Computed values

* polar orthorhombic (Pca21) ZrO2 with La on 6.25% of the cation sites and Ta on 6.25% of the cation sites, (001) film at 0% biaxial strain, one quasi-random Zr28La2Ta2O64 cell, uniform polarization reversal with oxygen crossing the cation planes, through Pbcm: DFT-r2SCAN (remark: the same calculation in r2SCAN+rVV10 missed its lab check; real films switch at far lower fields) intrinsic coercive field from the maximum slope of the switching path, forward 14.5 MV/cm, intrinsic Ec from the steepest slope of the path (backward) 14.2 MV/cm
* surface-hydroxylated (0001) α-Al₂O₃ (areal density of bridging OH = 15.3 nm⁻²), C atom (in a molecule with no bond to the surface; bonded to O and Ru; one of 3 alike) of intact adsorbed tricarbonyl(1,3-cyclohexadiene)ruthenium, surface coverage 0.73 nm⁻²: r2SCAN ΔSCF on r2SCAN+rVV10 geometries (remark: its lab check passed, but had no case like this; less sure, as electrons probably drifted into a level that the hole pulls down) C 1s binding energy (referenced to the vacuum level of the adsorbate-free surface, calibrated to one measured line) 292.14 eV